Computed values

Crystal	System	Functional	Remark	Initial-state contribution to the O 1s binding energy shift from the average over O atoms in the defect-free film [eV]	Defect-induced initial-state shift in the O 1s binding energy of the same atom [eV]
low-density non-crystalline InGaZnO₄ (mass density 4.75 g/cm³)	O atom (bonded to 2 In, 1 Ga and 1 Zn; 2.84 Å from the defect) at an O vacancy holding one H (charge +1; as H on metal; the missing O was bonded to 2 In, 1 Ga and 1 Zn; nearest metals Zn at 2.1 Å, Ga at 2.2 Å, In at 2.6 Å, In at 2.7 Å and Ga at 3.3 Å)	DFT (r2SCAN)	not checked against measurements; a learned potential made the glass; without the cell's charged background, about 0.2 eV higher per unit of positive charge; with the core hole its sign may differ	0.09	0.12